According to DFT-LDA, Ge2InGaTe5 in P3m1 (at 2 GPa) has an electronic density of states at the Fermi level N(EF) of 0.372 states/eV per atom.